Calculated properties

We ran DFT (r2SCAN) on rhombohedral CaCoGa2 intermetallic [R-3m, no. 166] and found that its DOS(EF) is 0.36 per eV per atom.